| crystal | symmetry | functional | result |
|---|---|---|---|
| monoclinic Be2Hg2Se3S | Pm, No. 6 | DFT-r2SCAN | mean distance from S to its 2 nearest neighbours 2.107 Å; mean distance from Se to its 2 nearest neighbours 2.275 Å |
| triclinic Mg2Au4Se3S5 | P1, No. 1 | DFT-HSE06 | mean distance from S to its 2 nearest neighbours 2.367 Å |
| triclinic Ga4Se7S | P1, No. 1 | DFT-r2SCAN | mean distance from S to its 2 nearest neighbours 2.224 Å |
| triclinic Sr2Ga2Al2Te5S3 | P1, No. 1 | DFT-r2SCAN | mean distance from S to its 2 nearest neighbours 2.302 Å |